Calculated properties

We ran r2SCAN+rVV10 on C16H16N6O12 (P-1, #2) and found that its formation energy is -0.30 eV per atom. When MgAl2Si6O16 (P1, #1) is calculated with r²SCAN, the formation energy is -3.03 eV per atom. When V2WCr6 (R-3, #148) is calculated with r²SCAN, the formation energy is 0.08 eV per atom. We ran r2SCAN+rVV10 on C4H10N4S2 (P21/c) and found that its formation energy is -0.15 eV per atom.